## ordered In₀.₅Ga₁.₅NSb in #5, substitutional Zn on the In site, 1 in 4
r2SCAN results
substitution energy: 0.33 eV

## In₃P₂Sb in #4, substitutional Sn on the Sb site, 1 in 4
r2SCAN results
remark: doubtful
substitution energy: 0.83 eV

## Y₄SbAsSe₂ in #10, substitutional Ga on the As site, 1 in 4
HSE06 results
remark: doubtful
substitution energy: 2.13 eV

## BaSr₂Sc₂O₆ in #139, substitutional Ca on the Sr site, 1 in 6
HSE06 results
remark: doubtful: it includes the strain energy of another functional's geometry
substitution energy: 0.20 eV

## MgMnIn₄S₈ in #160, substitutional Sb on the S site (next to 3 In and 1 Mg), 1 in 16
AM05 results
remark: not the ground state; doubtful: it includes the strain energy of another functional's geometry
substitution energy: 2.66 eV

## silicon dioxide in #1, substitutional H on the O site (site 3 of 8), 1 in 32
HSE06 results
remark: doubtful: it includes the strain energy of another functional's geometry
substitution energy: 6.65 eV

## NbMo₃S₆Se₂ in #6, substitutional As on the Se site (next to 1 Mo and 2 Nb), 1 in 4
HSE06+D3(BJ) results
substitution energy: 1.74 eV

## Ba₂Cu₆P₃ in #189, substitutional Sr on the Ba site, 1 in 6
mBEEF results
remark: doubtful: it includes the strain energy of another functional's geometry
substitution energy: 0.24 eV

## BaPt₂Cd₄ in #136, substitutional Li on the Cd site, 1 in 16
HSE06 results
substitution energy: -0.04 eV

## cubic chromium mononitride, substitutional Ir on the Cr site, 1 in 16
LDA results
remark: not the ground state; doubtful: it includes the strain energy of another functional's geometry
substitution energy: 3.80 eV

## Ga2Te5 in I4/m, In substituting for Ga, 1 in 8
r2SCAN results
substitution energy: -0.03 eV

## ordered Zr₃In₀.₅Al₀.₅ in #200, substitutional Ge on the Al site, 1 in 4
vdW-DF3-opt1 results
substitution energy: -0.46 eV